DFT results

Task: estimate the vdW-DF-cx result for trigonal Li3In2 intermetallic in No. 164 (remark: doubtful).
Answer: DOS within ~0.2 eV of EF 0.313 states/eV per atom

Task: estimate the r²SCAN result for cubic Li2CdPb intermetallic in No. 225.
Answer: DOS within ~0.2 eV of EF 0.322 states/eV per atom